DFT results

In2SbAs [P-4m2]
functional: r2SCAN+rVV10
volume per atom: 31.3 Å^3/atom